First-principles data

crystal & space group & system & theory & remark & result \\
\hline
HgSTe4 & Pmmn & at 1.5 GPa & DFT-PBEsol & doubtful & DOS near EF (about ±0.4 eV) 0.454 states/eV per atom \\
NbO8TaTi2 & Pmmm & - & BLYP & - & DOS near EF (about ±0.4 eV) 0.553 states/eV per atom; spin polarization near the Fermi level 27.06 %; maximum site-projected spin moment 0.352 Bohr magnetons \\
lithium iron arsenide & P4/nmm & no spin & DFT-PBEsol & - & DOS near EF (about ±0.4 eV) 0.636 states/eV per atom \\
FeNi2O4 & Fd-3m & - & LAK & doubtful & DOS near EF (about ±0.4 eV) 0.777 states/eV per atom \\